HgGeCl6, isolated sheet; PBE+D3; electron affinity 4.92 eV
W5Re2 [C2/m], (110) facet, 4.3 Å thick film; PET-OMat-S (machine-learned potential); surface energy 3.07 J/m²
ordered Si0.5Ge0.5 [Pmma], -1.2% biaxial strain in the (100) plane ({110} of the parent cubic lattice); RPBE; calculated widest gap near the Fermi level 0.403 eV; calculated gap between filled and empty levels 0.403 eV [lab value: Si0.5Ge0.5 (alloy, amorphous): optical gap = 1.45 eV (film, hydrogenated a-Si,Ge:H, about 50 at.% Ge, glow discharge, Tauc plot)]
ordered Ta0.5Nb0.5Ru [P4/mmm], (110) facet, 8.7 Å thick film; MACE-MPA-0 (machine-learned potential); surface energy 2.16 J/m²
Sb2ScFeO6 [R3m]; WC (remark: not the ground state); net magnetic moment 0.50 μB per atom
Ag [Fm-3m]; WC (remark: doubtful); density of states within about 0.4 eV of the Fermi level 0.283 states/eV per atom
BiSb3Te6, As_Te center (site 1 of 6) in a sheet, substitution level 1/12; PBE; substitution energy 0.94 eV
Mg2ZnO3 [P-3m1], Au substituting for Zn, 1 in 4; PBE+D3(BJ) (remark: doubtful: it includes the strain energy of another functional's geometry); substitution energy 4.95 eV
ScAlTaVO8 [I-4]; r²SCAN; formation energy -2.98 eV per atom
MoSSe [P3m1], isolated sheet, 3 layers thick; r²SCAN+rVV10 (remark: doubtful); ionization potential 4.87 eV
Si2GeN4 [P21/m], C_N center (site 2 of 4), substitution level 1/16; PBEsol; lattice constant a 7.769 Å; lattice constant b 2.984 Å; lattice constant c 7.767 Å; mean distance from the doped site to its 3 nearest neighbours 1.840 Å; change in volume per atom 1.254 %
MnNiF4 [Cmmm], neutral Mn-on-Ni antisite, 24-atom cell; revPBE; net spin moment of the cell 9 μB; largest spin moment on one atom 4.562 μB
CdZnS2 [P3m1], (11-20) surface, 3.9 Å film; PBEsol; calculated band gap 2.65 eV
Zn2La [Fd-3m], neutral Zn vacancy, 24-atom cell, Zn-rich; PBEsol (remark: doubtful: it includes the strain energy of another functional's geometry); formation energy 1.52 eV
W6C5 [C2/m], (110) facet, 4.4 Å thick film; PBEsol; mean distance to the nearest neighbour 2.016 Å; distance between the film's outermost nuclei 3.136 Å; shortest distance between two atoms 1.969 Å
nickel (Ni), (001) facet, 12.1 Å thick film; PBEsol; work function 5.06 eV [lab value: work function = 5.22 eV ((001) face)]